{"formula": "isolated Sb⁰–Os⁰ atom pair", "case": "lowest state found, referenced to the free atoms", "xc": "scalar-relativistic LDA", "remark": "not checked against measurements", "interatomic potential energy U(r) at r = 0.9 Å [eV]": 473.2, "interatomic potential energy U(r) at r = 1 Å [eV]": 298.6}
{"formula": "isolated Sb⁰–Ba⁰ atom pair", "case": "lowest state found, referenced to the free atoms", "xc": "scalar-relativistic ωB97M-V", "remark": "not checked against measurements", "interatomic potential energy U(r) at r = 0.8 Å [eV]": 788.2, "interatomic potential energy U(r) at r = 0.9 Å [eV]": 505.0, "interatomic potential energy U(r) at r = 1 Å [eV]": 327.9, "interatomic potential energy U(r) at r = 1.1 Å [eV]": 219.5, "interatomic potential energy U(r) at r = 1.2 Å [eV]": 150.8, "interatomic potential energy U(r) at r = 1.3 Å [eV]": 105.6}
{"formula": "an isolated pair of neutral H and Li atoms", "case": "lowest electronic state found, relative to the separate atoms", "xc": "scalar-relativistic ωB97M-V", "remark": "not checked against measurements", "interatomic potential energy U(r) at r = 0.05 Å [eV]": 691.1, "interatomic potential energy U(r) at r = 0.07 Å [eV]": 450.8, "interatomic potential energy U(r) at r = 0.1 Å [eV]": 276.4, "interatomic potential energy U(r) at r = 0.125 Å [eV]": 199.0, "interatomic potential energy U(r) at r = 0.15 Å [eV]": 150.1, "interatomic potential energy U(r) at r = 0.2 Å [eV]": 94.16}
{"formula": "isolated H⁰–Sn⁰ atom pair", "case": "lowest state found, referenced to the free atoms", "xc": "scalar-relativistic CCSD(T)", "remark": "not checked against measurements", "interatomic potential energy U(r) at r = 1.2 Å [eV]": 1.637, "interatomic potential energy U(r) at r = 1.3 Å [eV]": -0.227, "interatomic potential energy U(r) at r = 1.4 Å [eV]": -1.400}
{"formula": "isolated Re⁰–Hg⁰ atom pair", "case": "lowest state found, referenced to the free atoms", "xc": "scalar-relativistic PBE0", "remark": "not checked against measurements", "interatomic potential energy U(r) at r = 0.45 Å [eV]": 7875.3, "interatomic potential energy U(r) at r = 0.5 Å [eV]": 5488.1, "interatomic potential energy U(r) at r = 0.6 Å [eV]": 2816.5, "interatomic potential energy U(r) at r = 0.7 Å [eV]": 1562.7, "interatomic potential energy U(r) at r = 0.8 Å [eV]": 905.5, "interatomic potential energy U(r) at r = 0.9 Å [eV]": 542.0}
{"formula": "isolated Lu⁰–W⁰ atom pair", "case": "lowest state found, referenced to the free atoms", "xc": "scalar-relativistic ωB97M-V", "remark": "not checked against measurements; lacks spin-orbit coupling, which matters here", "interatomic potential energy U(r) at r = 1.8 Å [eV]": 3.750, "interatomic potential energy U(r) at r = 2 Å [eV]": 0.487, "interatomic potential energy U(r) at r = 2.2 Å [eV]": -0.622}
{"formula": "isolated Ne⁰–Tc⁰ atom pair", "case": "lowest state found, referenced to the free atoms", "xc": "scalar-relativistic MP2", "remark": "not checked against measurements", "interatomic potential energy U(r) at r = 2.2 Å [eV]": 0.848, "interatomic potential energy U(r) at r = 2.4 Å [eV]": 0.505, "interatomic potential energy U(r) at r = 2.6 Å [eV]": 0.307, "interatomic potential energy U(r) at r = 2.8 Å [eV]": 0.185}
{"formula": "isolated F⁰–Ga⁰ atom pair", "case": "lowest state found, referenced to the free atoms", "xc": "scalar-relativistic LDA", "remark": "not checked against measurements", "interatomic potential energy U(r) at r = 1 Å [eV]": 33.11, "interatomic potential energy U(r) at r = 1.1 Å [eV]": 15.64, "interatomic potential energy U(r) at r = 1.2 Å [eV]": 5.330, "interatomic potential energy U(r) at r = 1.3 Å [eV]": -0.635, "interatomic potential energy U(r) at r = 1.4 Å [eV]": -4.001, "interatomic potential energy U(r) at r = 1.5 Å [eV]": -5.823}
{"formula": "isolated neutral Ti–Ti atom pair", "case": "lowest state found, referenced to the free atoms", "xc": "scalar-relativistic CCSD(T)", "remark": "not checked against measurements", "interatomic potential energy U(r) at r = 0.25 Å [eV]": 5776.7, "interatomic potential energy U(r) at r = 0.3 Å [eV]": 3769.0, "interatomic potential energy U(r) at r = 0.35 Å [eV]": 2534.4, "interatomic potential energy U(r) at r = 0.4 Å [eV]": 1761.8, "interatomic potential energy U(r) at r = 0.45 Å [eV]": 1269.6, "interatomic potential energy U(r) at r = 0.5 Å [eV]": 944.8}
{"formula": "isolated As⁰–Pb⁰ atom pair", "case": "lowest state found, referenced to the free atoms", "xc": "scalar-relativistic PBE0", "remark": "not checked against measurements", "interatomic potential energy U(r) at r = 0.35 Å [eV]": 9307.8, "interatomic potential energy U(r) at r = 0.4 Å [eV]": 6430.9, "interatomic potential energy U(r) at r = 0.45 Å [eV]": 4545.9, "interatomic potential energy U(r) at r = 0.5 Å [eV]": 3241.4, "interatomic potential energy U(r) at r = 0.6 Å [eV]": 1729.0, "interatomic potential energy U(r) at r = 0.7 Å [eV]": 998.0}
{"formula": "isolated W⁰–Tl⁰ atom pair", "case": "lowest state found, referenced to the free atoms", "xc": "scalar-relativistic Hartree-Fock", "remark": "not checked against measurements; lacks spin-orbit coupling, which matters here", "interatomic potential energy U(r) at r = 2 Å [eV]": 7.009, "interatomic potential energy U(r) at r = 2.2 Å [eV]": 3.007, "interatomic potential energy U(r) at r = 2.4 Å [eV]": 1.132, "interatomic potential energy U(r) at r = 2.6 Å [eV]": 0.313}
{"formula": "an isolated pair of neutral Mg atoms", "case": "lowest electronic state found, relative to the separate atoms", "xc": "scalar-relativistic ωB97M-V", "remark": "not checked against measurements", "interatomic potential energy U(r) at r = 0.8 Å [eV]": 98.94, "interatomic potential energy U(r) at r = 0.9 Å [eV]": 62.42, "interatomic potential energy U(r) at r = 1 Å [eV]": 41.41, "interatomic potential energy U(r) at r = 1.1 Å [eV]": 28.99, "interatomic potential energy U(r) at r = 1.2 Å [eV]": 21.35, "interatomic potential energy U(r) at r = 1.3 Å [eV]": 16.37}
{"formula": "isolated Sc⁰–Kr⁰ atom pair", "case": "lowest state found, referenced to the free atoms", "xc": "scalar-relativistic r2SCAN", "remark": "not checked against measurements", "interatomic potential energy U(r) at r = 0.6 Å [eV]": 763.7, "interatomic potential energy U(r) at r = 0.7 Å [eV]": 476.7, "interatomic potential energy U(r) at r = 0.8 Å [eV]": 309.8, "interatomic potential energy U(r) at r = 0.9 Å [eV]": 203.3, "interatomic potential energy U(r) at r = 1 Å [eV]": 134.0, "interatomic potential energy U(r) at r = 1.1 Å [eV]": 91.27}
{"formula": "isolated K⁰–Hf⁰ atom pair", "case": "lowest state found, referenced to the free atoms", "xc": "scalar-relativistic CCSD(T)", "remark": "not checked against measurements; lacks spin-orbit coupling, which matters here", "interatomic potential energy U(r) at r = 1.6 Å [eV]": 15.42, "interatomic potential energy U(r) at r = 1.8 Å [eV]": 7.715, "interatomic potential energy U(r) at r = 2 Å [eV]": 4.007, "interatomic potential energy U(r) at r = 2.2 Å [eV]": 2.201, "interatomic potential energy U(r) at r = 2.4 Å [eV]": 1.237, "interatomic potential energy U(r) at r = 2.6 Å [eV]": 0.676}
{"formula": "isolated B⁰–P⁰ atom pair", "case": "lowest state found, referenced to the free atoms", "xc": "scalar-relativistic r2SCAN", "remark": "not checked against measurements", "interatomic potential energy U(r) at r = 0.3 Å [eV]": 836.7, "interatomic potential energy U(r) at r = 0.35 Å [eV]": 586.6, "interatomic potential energy U(r) at r = 0.4 Å [eV]": 418.6, "interatomic potential energy U(r) at r = 0.45 Å [eV]": 304.3, "interatomic potential energy U(r) at r = 0.5 Å [eV]": 225.6, "interatomic potential energy U(r) at r = 0.6 Å [eV]": 131.4}
{"formula": "isolated Ne⁰–Re⁰ atom pair", "case": "lowest state found, referenced to the free atoms", "xc": "scalar-relativistic PBE0", "remark": "not checked against measurements; lacks spin-orbit coupling, which matters here", "interatomic potential energy U(r) at r = 0.9 Å [eV]": 124.7, "interatomic potential energy U(r) at r = 1 Å [eV]": 80.11, "interatomic potential energy U(r) at r = 1.1 Å [eV]": 52.04, "interatomic potential energy U(r) at r = 1.2 Å [eV]": 34.17, "interatomic potential energy U(r) at r = 1.3 Å [eV]": 22.08, "interatomic potential energy U(r) at r = 1.4 Å [eV]": 14.51}
{"formula": "isolated Cr⁰–Tc⁰ atom pair", "case": "lowest state found, referenced to the free atoms", "xc": "scalar-relativistic PBE0", "remark": "not checked against measurements", "interatomic potential energy U(r) at r = 0.25 Å [eV]": 10532.2, "interatomic potential energy U(r) at r = 0.3 Å [eV]": 6922.3, "interatomic potential energy U(r) at r = 0.35 Å [eV]": 4619.1, "interatomic potential energy U(r) at r = 0.4 Å [eV]": 3218.8, "interatomic potential energy U(r) at r = 0.45 Å [eV]": 2309.5, "interatomic potential energy U(r) at r = 0.5 Å [eV]": 1691.5}
{"formula": "isolated Ca⁰–Kr⁰ atom pair", "case": "lowest state found, referenced to the free atoms", "xc": "scalar-relativistic ωB97M-V", "remark": "not checked against measurements", "interatomic potential energy U(r) at r = 2 Å [eV]": 4.857, "interatomic potential energy U(r) at r = 2.2 Å [eV]": 2.549, "interatomic potential energy U(r) at r = 2.4 Å [eV]": 1.401, "interatomic potential energy U(r) at r = 2.6 Å [eV]": 0.825, "interatomic potential energy U(r) at r = 2.8 Å [eV]": 0.519, "interatomic potential energy U(r) at r = 3 Å [eV]": 0.339}
{"formula": "isolated Rb⁰–Sb⁰ atom pair", "case": "lowest state found, referenced to the free atoms", "xc": "scalar-relativistic LDA", "remark": "not checked against measurements", "interatomic potential energy U(r) at r = 0.7 Å [eV]": 950.0, "interatomic potential energy U(r) at r = 0.8 Å [eV]": 575.5, "interatomic potential energy U(r) at r = 0.9 Å [eV]": 357.8, "interatomic potential energy U(r) at r = 1 Å [eV]": 231.5, "interatomic potential energy U(r) at r = 1.1 Å [eV]": 154.8, "interatomic potential energy U(r) at r = 1.2 Å [eV]": 105.6}
{"formula": "isolated Ne⁰–Si⁰ atom pair", "case": "lowest state found, referenced to the free atoms", "xc": "scalar-relativistic MP2", "remark": "not checked against measurements", "interatomic potential energy U(r) at r = 0.35 Å [eV]": 942.2, "interatomic potential energy U(r) at r = 0.4 Å [eV]": 673.9, "interatomic potential energy U(r) at r = 0.45 Å [eV]": 500.7, "interatomic potential energy U(r) at r = 0.5 Å [eV]": 385.7, "interatomic potential energy U(r) at r = 0.6 Å [eV]": 250.0, "interatomic potential energy U(r) at r = 0.7 Å [eV]": 149.0}
{"formula": "an isolated pair of neutral Cu and Ru atoms", "case": "lowest electronic state found, relative to the separate atoms", "xc": "scalar-relativistic r2SCAN", "remark": "not checked against measurements", "interatomic potential energy U(r) at r = 1.3 Å [eV]": 28.38, "interatomic potential energy U(r) at r = 1.4 Å [eV]": 17.35, "interatomic potential energy U(r) at r = 1.5 Å [eV]": 10.37, "interatomic potential energy U(r) at r = 1.6 Å [eV]": 5.616, "interatomic potential energy U(r) at r = 1.8 Å [eV]": 0.583, "interatomic potential energy U(r) at r = 2 Å [eV]": -1.359}
{"formula": "an isolated pair of neutral Cd and Xe atoms", "case": "lowest electronic state found, relative to the separate atoms", "xc": "scalar-relativistic ωB97M-V", "remark": "not checked against measurements", "interatomic potential energy U(r) at r = 0.35 Å [eV]": 9455.0, "interatomic potential energy U(r) at r = 0.4 Å [eV]": 6598.5, "interatomic potential energy U(r) at r = 0.45 Å [eV]": 4788.1, "interatomic potential energy U(r) at r = 0.5 Å [eV]": 3551.2, "interatomic potential energy U(r) at r = 0.6 Å [eV]": 2011.6, "interatomic potential energy U(r) at r = 0.7 Å [eV]": 1179.7}
{"formula": "isolated He⁰–Tl⁰ atom pair", "case": "lowest state found, referenced to the free atoms", "xc": "scalar-relativistic CCSD(T)", "remark": "not checked against measurements", "interatomic potential energy U(r) at r = 0.35 Å [eV]": 750.0, "interatomic potential energy U(r) at r = 0.4 Å [eV]": 531.6, "interatomic potential energy U(r) at r = 0.45 Å [eV]": 384.6, "interatomic potential energy U(r) at r = 0.5 Å [eV]": 283.9}
{"formula": "isolated Co⁰–Ge⁰ atom pair", "case": "lowest state found, referenced to the free atoms", "xc": "scalar-relativistic LDA", "remark": "not checked against measurements", "interatomic potential energy U(r) at r = 2 Å [eV]": -4.153}
{"formula": "isolated O⁰–Ge⁰ atom pair", "case": "lowest state found, referenced to the free atoms", "xc": "scalar-relativistic Hartree-Fock", "remark": "not checked against measurements", "interatomic potential energy U(r) at r = 1 Å [eV]": 34.66, "interatomic potential energy U(r) at r = 1.1 Å [eV]": 17.30, "interatomic potential energy U(r) at r = 1.2 Å [eV]": 7.084, "interatomic potential energy U(r) at r = 1.3 Å [eV]": 1.356, "interatomic potential energy U(r) at r = 1.4 Å [eV]": -1.607}
{"formula": "isolated Li⁰–Xe⁰ atom pair", "case": "lowest state found, referenced to the free atoms", "xc": "scalar-relativistic r2SCAN", "remark": "not checked against measurements", "interatomic potential energy U(r) at r = 0.8 Å [eV]": 97.72, "interatomic potential energy U(r) at r = 0.9 Å [eV]": 66.31, "interatomic potential energy U(r) at r = 1 Å [eV]": 46.72, "interatomic potential energy U(r) at r = 1.1 Å [eV]": 33.68, "interatomic potential energy U(r) at r = 1.2 Å [eV]": 24.50, "interatomic potential energy U(r) at r = 1.3 Å [eV]": 17.80}
{"formula": "isolated Mn⁰–As⁰ atom pair", "case": "lowest state found, referenced to the free atoms", "xc": "scalar-relativistic LDA", "remark": "not checked against measurements", "interatomic potential energy U(r) at r = 0.25 Å [eV]": 8680.9, "interatomic potential energy U(r) at r = 0.3 Å [eV]": 5652.5, "interatomic potential energy U(r) at r = 0.35 Å [eV]": 3895.1, "interatomic potential energy U(r) at r = 0.4 Å [eV]": 2643.2, "interatomic potential energy U(r) at r = 0.45 Å [eV]": 1829.4, "interatomic potential energy U(r) at r = 0.5 Å [eV]": 1305.3}
{"formula": "isolated Co⁰–Cd⁰ atom pair", "case": "lowest state found, referenced to the free atoms", "xc": "scalar-relativistic PBE0", "remark": "not checked against measurements", "interatomic potential energy U(r) at r = 0.7 Å [eV]": 594.0, "interatomic potential energy U(r) at r = 0.8 Å [eV]": 355.6, "interatomic potential energy U(r) at r = 0.9 Å [eV]": 224.2, "interatomic potential energy U(r) at r = 1 Å [eV]": 145.0, "interatomic potential energy U(r) at r = 1.1 Å [eV]": 94.46, "interatomic potential energy U(r) at r = 1.2 Å [eV]": 61.78}
{"formula": "isolated Y⁰–Cd⁰ atom pair", "case": "lowest state found, referenced to the free atoms", "xc": "scalar-relativistic MP2", "remark": "not checked against measurements", "interatomic potential energy U(r) at r = 0.45 Å [eV]": 3736.4, "interatomic potential energy U(r) at r = 0.5 Å [eV]": 2725.8, "interatomic potential energy U(r) at r = 0.6 Å [eV]": 1564.6, "interatomic potential energy U(r) at r = 0.7 Å [eV]": 940.5, "interatomic potential energy U(r) at r = 0.8 Å [eV]": 563.5, "interatomic potential energy U(r) at r = 0.9 Å [eV]": 341.7}
{"formula": "isolated Sc⁰–Ga⁰ atom pair", "case": "lowest state found, referenced to the free atoms", "xc": "scalar-relativistic LDA", "remark": "not checked against measurements", "interatomic potential energy U(r) at r = 1.1 Å [eV]": 60.55, "interatomic potential energy U(r) at r = 1.2 Å [eV]": 38.78, "interatomic potential energy U(r) at r = 1.3 Å [eV]": 24.86, "interatomic potential energy U(r) at r = 1.4 Å [eV]": 15.94, "interatomic potential energy U(r) at r = 1.5 Å [eV]": 10.14, "interatomic potential energy U(r) at r = 1.6 Å [eV]": 6.325}
{"formula": "an isolated pair of neutral Si and Cr atoms", "case": "lowest electronic state found, relative to the separate atoms", "xc": "scalar-relativistic MP2", "remark": "not checked against measurements; less sure, as one determinant describes the pair poorly", "interatomic potential energy U(r) at r = 0.7 Å [eV]": 267.5}
{"formula": "isolated W⁰–Pb⁰ atom pair", "case": "lowest state found, referenced to the free atoms", "xc": "scalar-relativistic MP2", "remark": "not checked against measurements", "interatomic potential energy U(r) at r = 0.9 Å [eV]": 558.0, "interatomic potential energy U(r) at r = 1 Å [eV]": 347.5, "interatomic potential energy U(r) at r = 1.1 Å [eV]": 222.6}